Calculated properties

Compound & Space group & Method & Result \\
\hline
trigonal Nb-V-W compound Nb3V4W2 & P-3m1 & r2SCAN & E_form 0.01 eV atom⁻¹ \\
trigonal Sc-Co-In compound Sc3Co8In & P3m1 & r2SCAN & unscreened plasma frequency 3.21 eV; vF,rms 2.45 ×10⁵ m/s; ρ·λ 13.5 ×10⁻¹⁶ Ω m²; ħω_p,min 3.04 eV; ωp,max 3.29 eV; best-axis ρλ 12.4 ×10⁻¹⁶ Ω m² \\
CaBe2P2 & P-3m1 & r2SCAN & 11 component of the elastic stiffness tensor in Voigt notation 185 GPa; 12 component of the elastic stiffness tensor in Voigt notation 32.2 GPa; 13 component of the elastic stiffness tensor in Voigt notation 37.3 GPa; 33 component of the elastic stiffness tensor in Voigt notation 182 GPa; 44 component of the elastic stiffness tensor in Voigt notation 56.5 GPa; 14 component of the elastic stiffness tensor in Voigt notation 15.3 GPa \\
monoclinic SiBr2F10 & P2_1/c & r²SCAN+rVV10 shifted to the HSE06 gap & refractive index nb at 589 nm 1.54; RI at 589 nm (6° from the c axis) 1.57; refractive index n for 589 nm light polarised nearly normal to the b–c plane 1.77 \\
cubic potassium strontium iodide K6SrI8 & Fm-3m & r²SCAN+rVV10 & E_form -1.74 eV atom⁻¹ \\
tetragonal Ni-Zn-Ga compound NiZnGa4 & P4/mcc & r2SCAN & Ga 4p orbital occupancy per atom 2.1; DOS-weighted average of E − EF over occupied Ga 4p states -4.17 eV \\
WRu3 & Pmm2 & r2SCAN & imaginary dielectric function ε2 (interband only) at 0.5 eV 112; imaginary dielectric function ε2 (interband only) at 0.75 eV 63; imaginary dielectric function ε2 (interband only) at 1 eV 52; imaginary dielectric function ε2 (interband only) at 1.25 eV 50; imaginary dielectric function ε2 (interband only) at 1.5 eV 44; imaginary dielectric function ε2 (interband only) at 2 eV 38 \\
monoclinic barium scandium telluride BaScTe3 & C2/m & r²SCAN+rVV10 & absolute value of the nuclear quadrupole coupling constant of scandium 14.1 MHz; maximum scandium nuclear quadrupole resonance (NQR) frequency 2.95 MHz \\
hexagonal Y-Ni-Ir-In compound Y3Ni2IrIn3 & P-62m & r2SCAN & NN Ni–In separation 2.76 Å; NN Ir–In separation 2.77 Å; NN Y–Ir separation 2.98 Å \\
orthorhombic silver(II) fluoride (AgF2) & Cmce & r2SCAN & valence-band separation Ev1 − Ev2 within the VBM spin channel 0.57 eV \\
tetragonal Sc-Nb-Ru compound ScNb2Ru3 & P4/mmm & r2SCAN & E_form -0.47 eV atom⁻¹ \\
monoclinic rubidium potassium lead oxide RbKPbO3 & C2/c & r2SCAN & energy above hull (E_hull) 10 meV per atom; cohesive energy per atom 3.52 eV atom⁻¹; mass density 5.32 g/cm³; formation energy per atom including spin-orbit coupling -1.331 eV atom⁻¹ \\
trigonal Ba2Cd2O2TeSe & P3m1 & r²SCAN shifted to the HSE06 gap+SOC & calculated absorption threshold measured from the band-gap energy 1.14 eV; photon energy at which the direct absorption coefficient reaches 10 μm⁻¹ 3.29 eV; 589 nm absorption coefficient due to k-conserving transitions 0.37 per μm; ideal solar cell efficiency for a 0.5 μm thick absorber with direct absorption only 10.6 % \\
tetragonal Zn-Ga-Bi compound Zn2Ga2Bi & I4/mmm & r2SCAN & lightness in the CIE L*a*b* color space 94; a* coordinate in CIELAB color space 0.00; b* value 0.00; chroma C* 1 \\
triclinic NaPuH2Br8 & P-1 & r²SCAN+rVV10 & hole effective mass at 3° from the normal to the bc plane 7.1 m_0; effective mass of holes at 18° to the b-axis 12 m_0; hole effective mass at 18° from the c axis 18 m_0 \\
rhombohedral Ba7Sn(BO3)6 & R-3 & r2SCAN & tin electric field gradient (Vzz) 1.91 ×10²¹ V/m²; ηQ(Sn) 0.00; boron electric field gradient (Vzz) 2.57 ×10²¹ V/m²; ηQ(B) 0.38; absolute value of the nuclear quadrupole coupling constant of boron 2.52 MHz; maximum boron nuclear quadrupole resonance (NQR) frequency 1.29 MHz \\